Simulation summary

PBEsol predicts that Ta (space group Im-3m) (-1.5% biaxial strain in the (111) plane) has a (ρλ)_ab of 4.098 10⁻¹⁶ Ω m², a product of resistivity and electron mean free path along the c direction of 3.981 10⁻¹⁶ Ω m², a strain energy of 7.026 meV per atom and a ⟨σ_∥⟩ (tension positive) of -4.564 GPa.
PET-OMAD-S (machine-learned potential) gives In3BN2P2 (space group P-4m2) (+1.5% biaxial strain in the (001) plane) a strain energy of 3.376 meV per atom and a ⟨σ_∥⟩ (tension positive) of 2.056 GPa.
r2SCAN gives Ni4PtMn (space group Cmmm) (-1.5% uniaxial strain along [100]) an a of 3.585 Å, a unit-cell edge length b of 10.81 Å, a c-axis length of 3.672 Å, a ρ_calc of 11.31 g/cc, a mean NN distance of 2.482 Å and a d_min(Pt–first shell) of 2.566 Å.
PBEsol gives TiWCu (space group I4mm) a density of states within about 0.2 eV of the Fermi energy of 0.927 states/eV per atom, an average Fermi velocity of 3.037 10⁵ m/s, a Drude plasma energy ħω_p averaged over directions of 4.467 eV, an ω_p (basal plane) of 4.649 eV, a c-axis Drude plasma frequency of 4.079 eV and a ρ_0λ averaged over transport directions of 9.414 10⁻¹⁶ Ω m².
PBEsol gives Zn2SeTe (space group P4/mmm) a density of states within about 0.2 eV of the Fermi energy of 0.402 states/eV per atom, an average Fermi velocity of 5.549 10⁵ m/s, a G_VRH of 34.49 GPa, a Young's modulus E in the Hill approximation of 89.26 GPa, a C11 of 121.1 GPa and a C12 of 56.84 GPa.
PBEsol gives AgPS (space group Pnma) (at 3 GPa) a computed VBM–CBM gap of 0.00 eV.
RPA@r2SCAN gives MgBaBO3F (space group P-6) an E_f of -3.24 eV atom⁻¹.
WC gives CaBa2Te3 (space group P-3m1) a computed direct band gap of 2.047 eV.
PBEsol gives AlGa3P2Sb2 (space group R3m) (-2.4% uniaxial strain along [11-20]) a lowest zone-centre optic mode frequency (negative when imaginary) of 37.69 cm-1.
HSE06 predicts that AlFe4VSi2 (space group R-3m) has a computed VBM–CBM gap of 1.45 eV.
MACE-MPA-0 (machine-learned potential) gives ZrZn6O8 (space group Fm-3m) an isotropic aggregate V_P of 5.679 km s⁻¹, a transverse elastic wave velocity in the polycrystal of 2.705 km s⁻¹ and an elastic Debye temperature θ_D of 404.1 K.
PBEsol predicts that Al5P2As2Sb (space group Imm2) has a conduction-band effective mass of 0.35 mₑ.
r2SCAN gives BiZr2 (space group I4/mmm) (remark: without LO-TO splitting) a highest phonon wavenumber at q = 0 (without LO–TO splitting) of 249 cm-1.
PBEsol gives K2Li2HfTe4 (space group C222) a transverse elastic wave velocity in the polycrystal of 1.197 km s⁻¹ and an elastic Debye temperature θ_D of 124.2 K.
LDA gives CoSc3N (space group Pm-3m) an E_f of -0.88 eV atom⁻¹.
r2SCAN predicts that Mg6GeO8 (space group Fm-3m) has an atomic volume of 9.8 A^3/atom.